{"formula": "pristine TiN(100)", "case": "reaction Ru(tmm)(CO)3 → Ru(tmm)(CO)2* + CO* (Ru(tmm)(CO)3 = tricarbonyl(trimethylenemethane)ruthenium) at a full inhibitor layer of acetone (bound by acetone → C3H5O* + ½ H2; 3.4 per nm²), in-plane cell area 1.78 nm², pressure of the gas 10 Pa", "xc": "transition-state theory on optB88-vdW//r²SCAN+rVV10", "remark": "not checked against measurements; from a constrained structure, not a true saddle; its electronic state is in doubt; other bonds change too; with estimated vibrations", "log10 of the reverse rate constant in s⁻¹ (250 °C)": 6.8}
{"formula": "clean W(110) surface", "case": "reaction C2H5S2* → C2H5S* + S* at a full inhibitor layer of 1,2-ethanedithiol (bound by ethanedithiol → C2H5S2* + ½ H2; 3.4 per nm²), A = 1.48 nm² per cell", "xc": "transition-state theory on r²SCAN+rVV10", "remark": "this method missed its lab check on layers' densities and losses; the products may lie far above their lowest places; with estimated vibrations", "log10 of the reverse rate constant in s⁻¹ (250 °C)": 3.1}